With r2SCAN, we obtain for an O atom (bonded to 1 In and 2 Ga; 3.24 Å from the defect) at an O vacancy (charge 0; the missing O was bonded to 1 In and 2 Ga; nearest metals In at 1.7 Å, Ga at 1.8 Å, Ga at 2.8 Å, Ga at 3.1 Å and In at 3.3 Å) in amorphous ternary oxide containing indium and gallium in a mole ratio of 1 to 2 (remark: not checked against measurements; a learned potential made the glass; includes a lasting rearrangement of the glass; with the core hole its sign may differ) an O 1s BE shift (initial state only) vs. mean O BE of the defect-free film of 0.27 eV and a defect-induced initial-state shift in the O 1s binding energy of the same atom of 0.06 eV.
Calculations on an O atom (bonded to 2 In and 2 Ga; 3.35 Å from the defect) at an O vacancy (charge 0; the missing O was bonded to 3 In; nearest metals In at 1.6 Å, In at 1.8 Å, In at 2.3 Å, Ga at 3.6 Å and In at 3.8 Å) in amorphous In-Ga oxide (In:Ga = 3:1) with r2SCAN (remark: not checked against measurements; a learned potential made the glass; with the core hole its sign may differ) yield an O 1s BE shift (initial state only) vs. mean O BE of the defect-free film of 0.46 eV and a defect-induced initial-state shift in the O 1s binding energy of the same atom of -0.08 eV.
With r2SCAN, we obtain for an O atom (bonded to 1 In and 3 Zn; 3.12 Å from the defect) at interstitial H (charge -1; as H on metal; nearest metals Zn at 1.6 Å, In at 1.9 Å, Zn at 2.4 Å, Zn at 3.1 Å and Zn at 3.4 Å) in amorphous ternary oxide containing indium and zinc in a mole ratio of 1 to 3 (remark: not checked against measurements; a learned potential made the glass; usually not the lowest form at this charge; without the cell's charged background, about 0.2 eV higher per unit of positive charge; with the core hole its sign may differ) an O 1s BE shift (initial state only) vs. mean O BE of the defect-free film of -0.20 eV and a defect-induced initial-state shift in the O 1s binding energy of the same atom of 0.02 eV.
With r2SCAN, we obtain for an O atom (bonded to 1 Ga and 2 Zn; 3.23 Å from the defect) at interstitial H (charge +1; as a hydroxyl; nearest metals Ga at 2.4 Å, Ga at 2.5 Å, Ga at 2.6 Å, Zn at 2.9 Å and Zn at 3.1 Å) in amorphous ternary oxide containing gallium and zinc in a mole ratio of 1 to 1 (remark: not checked against measurements; a learned potential made the glass; includes a lasting rearrangement of the glass; without the cell's charged background, about 0.2 eV higher per unit of positive charge; with the core hole its sign may differ) an O 1s BE shift (initial state only) vs. mean O BE of the defect-free film of -0.40 eV and a defect-induced initial-state shift in the O 1s binding energy of the same atom of -0.06 eV.
With r2SCAN, we obtain for an O atom (bonded to 3 In; 2.68 Å from the defect) at an O vacancy holding one H (charge +1; as H on metal; the missing O was bonded to 3 In and 1 Ga; nearest metals Ga at 1.7 Å, In at 2.4 Å, In at 2.4 Å, In at 2.8 Å and Zn at 3.5 Å) in amorphous In-Ga-Zn oxide (In:Ga:Zn = 5:1:6) (remark: not checked against measurements; a learned potential made the glass; without the cell's charged background, about 0.2 eV higher per unit of positive charge; with the core hole its sign may differ) an O 1s BE shift (initial state only) vs. mean O BE of the defect-free film of -0.39 eV and a defect-induced initial-state shift in the O 1s binding energy of the same atom of 0.23 eV.
Calculations on an O atom (bonded to 1 In, 1 Ga and 2 Zn; 2.69 Å from the defect) at an O vacancy holding two H (charge 0; as two H on metals; the missing O was bonded to 3 In and 1 Zn; nearest metals In at 2.0 Å, Zn at 2.3 Å, In at 2.5 Å, In at 2.5 Å and Zn at 2.6 Å) in amorphous phase of In-Ga-Zn-O with 2:1:3 cation stoichiometry with r2SCAN (remark: not checked against measurements; a learned potential made the glass; with the core hole its sign may differ) yield an O 1s BE shift (initial state only) vs. mean O BE of the defect-free film of 0.60 eV and a defect-induced initial-state shift in the O 1s binding energy of the same atom of 0.16 eV.
With r2SCAN, we obtain for an O atom (neighbours In at 2.06 Å (which has 5 O), In at 2.07 Å (6 O), In at 2.14 Å (6 O)) in amorphous phase of In-Ga-Zn-O with 3:2:1 cation stoichiometry (pristine, quenched model 5) (remark: not checked against measurements; a learned potential made the glass) an O 1s BE shift (initial state only) vs. mean O BE of the defect-free film of -0.58 eV.
With r2SCAN, we obtain for an O atom (bonded to 1 Ga and 2 Zn; 2.87 Å from the defect) at an O vacancy holding two H (charge 0; as two H on metals; the missing O was bonded to 1 Ga and 3 Zn; nearest metals Ga at 1.7 Å, Zn at 2.2 Å, Zn at 2.4 Å, Zn at 2.5 Å and Zn at 3.3 Å) in amorphous ternary oxide containing gallium and zinc in a mole ratio of 1 to 2 (remark: not checked against measurements; a learned potential made the glass; includes a lasting rearrangement of the glass; with the core hole its sign may differ) an O 1s BE shift (initial state only) vs. mean O BE of the defect-free film of 0.17 eV and a defect-induced initial-state shift in the O 1s binding energy of the same atom of -0.12 eV.
Calculations on an O atom (bonded to 3 In and 1 Ga; 3.21 Å from the defect) at interstitial H (charge +1; as a hydroxyl; nearest metals Ga at 2.4 Å, In at 2.6 Å, Ga at 2.7 Å, In at 2.7 Å and Ga at 2.8 Å) in amorphous ternary oxide containing indium and gallium in a mole ratio of 2 to 1 with r2SCAN (remark: not checked against measurements; a learned potential made the glass; without the cell's charged background, about 0.2 eV higher per unit of positive charge; with the core hole its sign may differ) yield an O 1s BE shift (initial state only) vs. mean O BE of the defect-free film of 0.28 eV and a defect-induced initial-state shift in the O 1s binding energy of the same atom of 0.10 eV.
With r2SCAN, we obtain for an O atom (neighbours Ga at 1.86 Å (which has 4 O), Ga at 1.87 Å (4 O), Ga at 1.88 Å (4 O); 3.59 Å from the defect) at an O vacancy holding one H (charge +1; as H on metal; the missing O was bonded to 2 Ga and 1 Zn; nearest metals Zn at 1.7 Å, Ga at 1.8 Å, Ga at 3.1 Å, Ga at 3.3 Å and Ga at 3.3 Å) in amorphous ternary oxide containing gallium and zinc in a mole ratio of 2 to 1 (remark: not checked against measurements; a learned potential made the glass; without the cell's charged background, about 0.2 eV higher per unit of positive charge; with the core hole its sign may differ) an O 1s BE shift (initial state only) vs. mean O BE of the defect-free film of 0.79 eV and a defect-induced initial-state shift in the O 1s binding energy of the same atom of -0.41 eV.
Calculations on an O atom (bonded to 1 In and 2 Ga; 3.67 Å from the defect) at an O vacancy holding one H (charge +1; as H on metal; the missing O was bonded to 1 In and 2 Ga; nearest metals Ga at 1.6 Å, In at 2.3 Å, Ga at 2.7 Å, Ga at 2.9 Å and Ga at 3.2 Å) in amorphous ternary oxide containing indium and gallium in a mole ratio of 1 to 5 with r2SCAN (remark: not checked against measurements; a learned potential made the glass; includes a lasting rearrangement of the glass; without the cell's charged background, about 0.2 eV higher per unit of positive charge; with the core hole its sign may differ) yield an O 1s BE shift (initial state only) vs. mean O BE of the defect-free film of 0.07 eV and a defect-induced initial-state shift in the O 1s binding energy of the same atom of 0.35 eV.
Calculations on an O atom (neighbours Zn at 1.86 Å (which has 4 O), In at 2.08 Å (6 O), In at 2.14 Å (4 O); 2.7 Å from the defect) at an O vacancy (charge 0; the missing O was bonded to 2 In, 1 Ga and 1 Zn; nearest metals In at 1.4 Å, Ga at 1.7 Å, In at 2.5 Å, Zn at 2.6 Å and In at 3.5 Å) in amorphous In-Ga-Zn oxide (In:Ga:Zn = 10:1:1) with r2SCAN (remark: not checked against measurements; a learned potential made the glass; with the core hole its sign may differ) yield an O 1s BE shift (initial state only) vs. mean O BE of the defect-free film of -0.37 eV and a defect-induced initial-state shift in the O 1s binding energy of the same atom of -0.50 eV.
With r2SCAN, we obtain for an O atom (bonded to 2 Ga and 1 Zn; 3.22 Å from the defect) at interstitial H (charge +1; as a hydroxyl; nearest metals Ga at 2.3 Å, Ga at 2.8 Å, Ga at 2.9 Å, Zn at 2.9 Å and Ga at 3.1 Å) in amorphous ternary oxide containing gallium and zinc in a mole ratio of 5 to 1 (remark: not checked against measurements; a learned potential made the glass; without the cell's charged background, about 0.2 eV higher per unit of positive charge; with the core hole its sign may differ) an O 1s BE shift (initial state only) vs. mean O BE of the defect-free film of -0.34 eV and a defect-induced initial-state shift in the O 1s binding energy of the same atom of -0.33 eV.
Calculations on an O atom (bonded to 2 Ga and 1 Zn; 3.59 Å from the defect) at an O vacancy (charge 0; the missing O was bonded to 1 Ga and 3 Zn; nearest metals Zn at 1.2 Å, Ga at 1.4 Å, Zn at 3.0 Å, Zn at 3.2 Å and Ga at 3.2 Å) in amorphous phase of In-Ga-Zn-O with 1:3:2 cation stoichiometry with r2SCAN (remark: not checked against measurements; a learned potential made the glass; includes a lasting rearrangement of the glass; with the core hole its sign may differ) yield an O 1s BE shift (initial state only) vs. mean O BE of the defect-free film of 0.15 eV and a defect-induced initial-state shift in the O 1s binding energy of the same atom of -0.06 eV.
Calculations on an O atom (bonded to 3 In and 1 Zn; 3.99 Å from the defect) at interstitial H (charge -1; as a hydroxyl; nearest metals In at 2.5 Å, In at 2.5 Å, Zn at 2.5 Å, In at 2.8 Å and In at 3.0 Å) in amorphous In-Ga-Zn oxide (In:Ga:Zn = 4:1:1) with r2SCAN (remark: not checked against measurements; a learned potential made the glass; metals trap two of the electrons, and in HSE06 such forms are almost never as stable as charge +1; includes a lasting rearrangement of the glass; without the cell's charged background, about 0.2 eV higher per unit of positive charge; with the core hole its sign may differ) yield an O 1s BE shift (initial state only) vs. mean O BE of the defect-free film of 0.40 eV and a defect-induced initial-state shift in the O 1s binding energy of the same atom of 0.19 eV.
Calculations on an O atom (bonded to 2 In and 2 Ga; 1.59 Å from the defect) at an O vacancy (charge +2; the missing O was bonded to 2 In and 1 Ga; nearest metals Ga at 1.7 Å, In at 2.1 Å, In at 2.3 Å, In at 3.2 Å and Ga at 3.3 Å) in amorphous phase of In-Ga-Zn-O with 3:1:1 cation stoichiometry with r2SCAN (remark: not checked against measurements; a learned potential made the glass; without the cell's charged background, about 0.2 eV higher per unit of positive charge; with the core hole its sign may differ) yield an O 1s BE shift (initial state only) vs. mean O BE of the defect-free film of 0.99 eV and a defect-induced initial-state shift in the O 1s binding energy of the same atom of 0.29 eV.
With r2SCAN, we obtain for an O atom (bonded to 2 In and 2 Zn; 3.81 Å from the defect) at interstitial H (charge +1; as a hydroxyl; nearest metals Zn at 2.4 Å, Zn at 2.5 Å, Zn at 2.5 Å, In at 2.6 Å and Zn at 2.6 Å) in amorphous ternary oxide containing indium and zinc in a mole ratio of 1 to 2 (remark: not checked against measurements; a learned potential made the glass; without the cell's charged background, about 0.2 eV higher per unit of positive charge; with the core hole its sign may differ) an O 1s BE shift (initial state only) vs. mean O BE of the defect-free film of 0.20 eV and a defect-induced initial-state shift in the O 1s binding energy of the same atom of 0.11 eV.
Calculations on an O atom (bonded to 2 In and 1 Zn; 3.50 Å from the defect) at an O vacancy holding one H (charge -1; as H on metal; the missing O was bonded to 3 In; nearest metals In at 1.8 Å, In at 2.1 Å, In at 2.7 Å, In at 3.5 Å and In at 3.6 Å) in amorphous In-Zn oxide (In:Zn = 2:1) with r2SCAN (remark: not checked against measurements; a learned potential made the glass; it may ionize in a larger cell; metals trap two of the electrons, and in HSE06 such forms are almost never as stable as charge +1; without the cell's charged background, about 0.2 eV higher per unit of positive charge; with the core hole its sign may differ) yield an O 1s BE shift (initial state only) vs. mean O BE of the defect-free film of -0.45 eV and a defect-induced initial-state shift in the O 1s binding energy of the same atom of 0.16 eV.
With r2SCAN, we obtain for an O atom (bonded to 1 In and 2 Ga; 2.73 Å from the defect) at interstitial H (charge +1; as a hydroxyl; nearest metals Ga at 2.3 Å, In at 2.5 Å, In at 2.5 Å, Ga at 2.6 Å and Ga at 2.8 Å) in amorphous In-Ga-Zn oxide (In:Ga:Zn = 1:4:1) (remark: not checked against measurements; a learned potential made the glass; without the cell's charged background, about 0.2 eV higher per unit of positive charge; with the core hole its sign may differ) an O 1s BE shift (initial state only) vs. mean O BE of the defect-free film of 0.53 eV and a defect-induced initial-state shift in the O 1s binding energy of the same atom of 0.33 eV.
Calculations on an O atom (bonded to 3 Ga; 3.01 Å from the defect) (the higher in shift of 2 such) at an O vacancy holding one H (charge -1; as H on metal; the missing O was bonded to 3 Ga; nearest metals Ga at 1.7 Å, Ga at 1.7 Å, Ga at 2.0 Å, Ga at 3.3 Å and Ga at 3.3 Å) in am-Ga₂O₃ with r2SCAN (remark: not checked against measurements; a learned potential made the glass; metals trap two of the electrons; without the cell's charged background, about 0.2 eV higher per unit of positive charge; with the core hole its sign may differ) yield an O 1s BE shift (initial state only) vs. mean O BE of the defect-free film of -0.31 eV and a defect-induced initial-state shift in the O 1s binding energy of the same atom of -0.39 eV.
With r2SCAN, we obtain for an O atom (bonded to 1 In, 1 Ga and 2 Zn; 3.89 Å from the defect) at interstitial H (charge -1; as a hydroxyl; nearest metals Ga at 2.4 Å, Ga at 2.6 Å, Ga at 2.6 Å, Zn at 2.7 Å and Zn at 2.8 Å) in amorphous phase of In-Ga-Zn-O with 1:1:4 cation stoichiometry (remark: not checked against measurements; a learned potential made the glass; it may ionize in a larger cell; metals trap two of the electrons, and in HSE06 such forms are almost never as stable as charge +1; includes a lasting rearrangement of the glass; without the cell's charged background, about 0.2 eV higher per unit of positive charge; with the core hole its sign may differ) an O 1s BE shift (initial state only) vs. mean O BE of the defect-free film of 0.29 eV and a defect-induced initial-state shift in the O 1s binding energy of the same atom of -0.14 eV.
With r2SCAN, we obtain for an O atom (bonded to 3 In and 1 Zn; 3.86 Å from the defect) at an O vacancy with one H 2.3 Å away (charge -1; as H on metal; the missing O was bonded to 1 In and 3 Zn; the metals nearest to the vacant site are In at 1.9 Å, Zn at 2.0 Å, Zn at 2.2 Å, Zn at 2.2 Å and In at 3.0 Å) in amorphous ternary oxide containing indium and zinc in a mole ratio of 1 to 1 (remark: not checked against measurements; a learned potential made the glass; it may ionize in a larger cell; metals trap two of the electrons, and in HSE06 such forms are almost never as stable as charge +1; without the cell's charged background, about 0.2 eV higher per unit of positive charge; with the core hole its sign may differ) an O 1s BE shift (initial state only) vs. mean O BE of the defect-free film of -0.02 eV and a defect-induced initial-state shift in the O 1s binding energy of the same atom of -0.06 eV.
With r2SCAN, we obtain for an O atom (bonded to 1 Ga and 3 Zn; 3.20 Å from the defect) at an O vacancy with one H 3.6 Å away (charge -1; as H on metal; the missing O was bonded to 4 Zn; the metals nearest to the vacant site are Zn at 1.6 Å, In at 1.6 Å, Zn at 1.9 Å, Zn at 3.3 Å and Zn at 3.5 Å) in amorphous In-Ga-Zn oxide (In:Ga:Zn = 1:3:6) (remark: not checked against measurements; a learned potential made the glass; metals trap two of the electrons, and in HSE06 such forms are almost never as stable as charge +1; without the cell's charged background, about 0.2 eV higher per unit of positive charge; with the core hole its sign may differ) an O 1s BE shift (initial state only) vs. mean O BE of the defect-free film of -0.45 eV and a defect-induced initial-state shift in the O 1s binding energy of the same atom of -0.01 eV.
Calculations on an O atom (bonded to 1 In and 2 Ga; to 3 In and 1 Ga without the defect; 2.57 Å from the defect) at interstitial H (charge -1; as H on metal; nearest metals In at 1.8 Å, Ga at 1.9 Å, In at 2.5 Å, Zn at 2.6 Å and In at 3.2 Å) in amorphous phase of In-Ga-Zn-O with 2:3:1 cation stoichiometry with r2SCAN (remark: not checked against measurements; a learned potential made the glass; usually not the lowest form at this charge; without the cell's charged background, about 0.2 eV higher per unit of positive charge; with the core hole its sign may differ) yield an O 1s BE shift (initial state only) vs. mean O BE of the defect-free film of 0.20 eV and a defect-induced initial-state shift in the O 1s binding energy of the same atom of -0.08 eV.
With r2SCAN, we obtain for an O atom (bonded to 1 In, 1 Ga and 1 Zn; 3.85 Å from the defect) at interstitial H (charge -1; as a hydroxyl; nearest metals Ga at 2.4 Å, Zn at 2.6 Å, In at 3.0 Å, Ga at 3.1 Å and Ga at 3.5 Å) in amorphous phase of In-Ga-Zn-O with 1:2:1 cation stoichiometry (remark: not checked against measurements; a learned potential made the glass; it may ionize in a larger cell; metals trap two of the electrons, and in HSE06 such forms are almost never as stable as charge +1; without the cell's charged background, about 0.2 eV higher per unit of positive charge; with the core hole its sign may differ) an O 1s BE shift (initial state only) vs. mean O BE of the defect-free film of -0.37 eV and a defect-induced initial-state shift in the O 1s binding energy of the same atom of 0.09 eV.
With r2SCAN, we obtain for an O atom (bonded to 1 In and 2 Ga; 2.66 Å from the defect) at two interstitial H from a split H2 (charge 0; as one H on metal and a hydroxyl; the metals nearest to either H are In at 1.8 Å, Ga at 2.3 Å, In at 2.7 Å, In at 2.7 Å and In at 2.8 Å) in amorphous ternary oxide containing indium and gallium in a mole ratio of 1 to 1 (remark: not checked against measurements; a learned potential made the glass; with the core hole its sign may differ) an O 1s BE shift (initial state only) vs. mean O BE of the defect-free film of 0.46 eV and a defect-induced initial-state shift in the O 1s binding energy of the same atom of 0.10 eV.
With r2SCAN, we obtain for an O atom (bonded to 1 Ga and 3 Zn; 2.89 Å from the defect) at interstitial H (charge -1; as H on metal; nearest metals Zn at 1.6 Å, Zn at 1.7 Å, Zn at 2.5 Å, Zn at 3.0 Å and Ga at 3.0 Å) in amorphous Ga-Zn oxide (Ga:Zn = 1:5) (remark: not checked against measurements; a learned potential made the glass; usually not the lowest form at this charge; includes a lasting rearrangement of the glass; without the cell's charged background, about 0.2 eV higher per unit of positive charge; with the core hole its sign may differ) an O 1s BE shift (initial state only) vs. mean O BE of the defect-free film of -0.01 eV and a defect-induced initial-state shift in the O 1s binding energy of the same atom of -0.13 eV.
With r2SCAN, we obtain for an O atom (bonded to 3 In; 3.46 Å from the defect) at interstitial H (charge +1; as a hydroxyl; nearest metals In at 2.6 Å, In at 2.8 Å, In at 2.9 Å, In at 2.9 Å and In at 3.1 Å) in amorphous ternary oxide containing indium and zinc in a mole ratio of 5 to 1 (remark: not checked against measurements; a learned potential made the glass; without the cell's charged background, about 0.2 eV higher per unit of positive charge; with the core hole its sign may differ) an O 1s BE shift (initial state only) vs. mean O BE of the defect-free film of -0.12 eV and a defect-induced initial-state shift in the O 1s binding energy of the same atom of 0.11 eV.